Wulff-shaped particle of zinc blende (F-43m) GaN, Δμw = -1.0 eV relative to an isolated H2O molecule at 0 K, surface and bulk energies only by r2SCAN+rVV10 (remark: this method missed its lab check) -> equivalent sphere diameter below which it is more stable than the wurtzite (P63mc) phase (at that phase's density) 4.6 nm